Calculated properties

## As_2O≡Ga• centre near the interface of Al$_2$O$_3$ on cation-terminated In$_{0.5}$Ga$_{0.5}$As(001), 0.5 Å into the In0.5Ga0.5As from interface 1, the upper cation-terminated (001) face of In0.5Ga0.5As against Al2O3, total charge 0, reaction: among the atoms of Ga• + NH3, a step that breaks N-H and forms Ga-H and Al-O
HISS results
remark: one path at one site in one model; a more direct path may be much lower; an end point may not be fully relaxed; not checked against measurements
E$_{TS}$ − E$_{IS}$: 1.82 eV

## intermetallic CuPd (No. 221), cleavage along the (110) plane
r2SCAN results
remark: this method missed its lab check; leaves out plastic flow and lattice trapping
lowest mode-I Griffith critical stress intensity K$_G$ among all crack-front directions: 0.66 MPa m^0.5
Griffith K_Ic for the toughest crack-front direction: 0.79 MPa m^0.5

## interstitial O near the interface of amorphous HfO2 on amorphous InGaZn4O7, 0.1 Å into the amorphous HfO2 from interface 2, bonded to 1 O at charge +2, bonded to 2 Hf + 1 In at charge -2
HSE06 results
remark: one site in one model; one charge is only metastable; the defect moves or rebonds away from this site; its depth differs with its charge; this method missed its lab check
E$_t$ − E$_v$ (0/-1), a-InGaZn$_4$O$_7$: 2.59 eV
thermodynamic transition level (0/-1), energy below the conduction band minimum of amorphous InGaZn$_4$O$_7$: -0.11 eV
E$_t$ − E$_v$ (0/-1), a-HfO$_2$: 2.60 eV
thermodynamic transition level (0/-1), energy below the conduction band minimum of amorphous HfO$_2$: 2.95 eV

## V_O near the a-La$_2$O$_3$/a-SiO$_2$ interface, d = 2.4 Å from interface 1 into a-La$_2$O$_3$, local coordination 3 × La
TASK results
remark: one site in one model; a lower structure may be missing; the same calculation in HSE06 missed its lab check
effective correlation energy U for defect charge q = +1: 0.88 eV